Computed values

r²SCAN+rVV10 gives DyB3O6 in P1 (remark: 4f moments left out) a net moment of 0.00 μB per atom.

As measured, NaN3 (R-3m) has a density of 1.846 g/cm³ (F5_1, trigonal). r²SCAN+rVV10 predicts that NaN3 in R-3m has a density of 1.93 g/cm³ and a cohesive energy of 4.05 eV/atom.